Rh(CH$_2$CHCH$_2$)(CO)$_2$(ads) on O-precovered Rh(211) with an O areal density of 7.5 × 10^14 cm⁻², 1.07 nm² surface supercell | optB88-vdW//rev-vdW-DF2 (remark: the same calculation in rev-vdW-DF2 missed its lab check on clean surfaces; the layer rearranges into a higher form than its reference, and a lower one may exist; it binds differently on the clean surface) | shift in adsorption energy vs. the clean surface (positive if weaker) 1.88 eV
adsorbed NH$_2$ on the ruthenium (0001) surface already bearing 1.9 methylcyclopentadienyl groups per square nanometer, 1.59 nm² surface supercell | rev-vdW-DF2 (remark: this method missed its lab check on clean surfaces; the clean surface's cell may differ in width) | shift in adsorption energy vs. the clean surface (positive if weaker) 0.18 eV
(CH$_3$)$_3$CNH$_2$ on Cp-precovered Ir(111) (1.9 Cp/nm²), 1.61 nm² surface supercell | rev-vdW-DF2 (remark: this method missed its lab check on clean surfaces; the layer has a lower arrangement that the search missed; the clean surface's cell may differ in width) | shift in adsorption energy vs. the clean surface (positive if weaker) 0.25 eV
MoH2Cp2 adsorbed on Mo(321) precovered with 10.8 NH per nm², 1.67 nm² surface supercell | RPBE//rev-vdW-DF2 (remark: the same calculation in rev-vdW-DF2 missed its lab check on clean surfaces; a pose with a barely broken bond is lower; an adsorbed state may be short-lived; an adsorbate's ring lies on the surface, and has nearly left its metal; it may split as it lands; it binds differently on the clean surface) | shift in adsorption energy vs. the clean surface (positive if weaker) 2.39 eV